Simulation summary

TiPt$_6$Sn in P4/mmm, #123
functional: hybrid DFT (HSE06)
C$_{33}$: 323.3 GPa
C$_{44}$: 96.67 GPa
polycrystalline Poisson's ratio ν (Hill average): 0.338
longitudinal wave velocity of the polycrystalline aggregate: 4.468 km/s
isotropic aggregate V$_S$: 2.210 km/s
θ$_D$ from elastic constants: 295.9 K

β-TiPt
functional: r2SCAN+rVV10
formation energy from the elements: -0.84 eV/atom

CsOsBr$_6$ in R$\bar{3}$m, #166, P = 4 GPa
functional: hybrid DFT (HSE06)
(V − V$_0$)/V$_0$: -20.76 %

double perovskite LiLa$_2$RuO$_6$
functional: DFT (PBEsol)
formation energy from the elements: -2.56 eV/atom

LiAs$_3$O$_8$ in C2/m, #12, (001) in-plane biaxial strain of -3%
functional: DFT (PBEsol)
theoretical lowest direct band-gap energy E$_{dir}$: 1.920 eV

Ga2B2As3Sb in P3m1, +1% biaxial strain in the (10-10) plane
functional: PBEsol+D3(BJ)
electronic density of states near the Fermi level (within about 0.2 eV): 0.196 states/eV per atom

MgY$_3$Al$_2$ in P4/mmm, #123
functional: hybrid DFT (HSE06)
bulk modulus B$_0$: 58 GPa

LuSb2O4Cl in #123
functional: DFT (PBEsol)
remark: without LO-TO splitting
top zone-centre optical mode: 557 cm^-1